Calculated properties

crystal & system & functional & remark & activation barrier from reactants adsorbed at infinite separation [eV] \\
\hline
the reaction Ru(EtCp)2* + O* → Ru(EtCp)* + cyclo[C(CH2CH3)(O)CHCHCHCH]* on Ru(0001) precovered with 5.0 O per nm² & 1.59 nm² cell & optB88-vdW//rev-vdW-DF2 & the same calculation in rev-vdW-DF2 missed its lab check on clean surfaces' barriers; DFT didn't follow the whole path & 2.07 \\